Formula  Space group  Theory  Remark  Formation enthalpy [eV atom⁻¹]  experimental value
Li2Sn2O5  Ccc2  DFT (PBEsol)  -  -1.68  -
SnBiSbS4  I-4m2  PET-MAD-S 1.6 (machine-learned potential)  -  -0.28  -
cubic vanadium monoxide  -  AM05  not the ground state; doubtful  -1.55  formation enthalpy = -418.4 kJ/mol (298 K)
Be12Fe  I4/mmm  PET-OMat-S (machine-learned potential)  -  -0.07  -
Hf2Nb3N5  I4/mmm  DFT-LDA  -  -1.96  -
orthorhombic ordered Zr0.25Hf0.75O2  Pmm2  DFT (PBEsol)  doubtful  -3.44  -
tetragonal ordered Sn0.5Ge0.5  I-4m2  MACE-MPA-0 (machine-learned potential)  -  0.15  -
monoclinic Pt2Ni3Cu5  C2/m  WC  doubtful: it includes the strain energy of another functional's geometry  -0.06  -
monoclinic ScInGa2O6  Cm  DFT (PBE)  doubtful: it includes the strain energy of another functional's geometry  -2.07  -
trigonal yttrium scandate (YScO3)  P3m1  DFT (PBEsol)  doubtful: it includes the strain energy of another functional's geometry  -3.55  -
monoclinic ordered W0.75Mo0.25Te2  Pm  rev-vdW-DF2  doubtful: it includes the strain energy of another functional's geometry  -0.02  -
monoclinic RhPtCu3Al10  Pm  DFT (PBE)  doubtful: it includes the strain energy of another functional's geometry  -0.29  -
trigonal ordered GaTe0.5Se0.5  P3m1  PBE+rVV10L  doubtful: it includes the strain energy of another functional's geometry  -0.41  -
monoclinic As2STe2  Cm  rev-vdW-DF2  -  -0.02  -
BaCaF4  P4/mmm  PET-MAD-S 1.6 (machine-learned potential)  -  -4.18  -
tetragonal Sr2ZrRuO6  P4/mmm  DFT (PBE)  -  -2.48  -
hexagonal ScAuSi  P-6m2  DFT-LDA  -  -0.85  -
monoclinic CoPdGe2  P21  PET-OMat-S (machine-learned potential)  -  -0.22  -
InGa2NAs2  P3m1  WC  doubtful: it includes the strain energy of another functional's geometry  -0.05  -
orthorhombic Ca2HfSnO6  Pmm2  MACE-MPA-0 (machine-learned potential)  -  -2.86  -
bridgmanite (MgSiO3)  Pnma  DFT-LDA  -  -3.08  formation enthalpy = -1445.1 kJ/mol (perovskite, 298.15 K)
hexagonal HfCo6Ge6  P6/mmm  DFT-LDA  -  -0.44  -
monoclinic PdNi3GeSi3  Pm  PW91  doubtful: it includes the strain energy of another functional's geometry  -0.42  -
trigonal ordered ZrSSe0.5Te0.5  P3m1  PBE+D3(BJ)  -  -1.38  -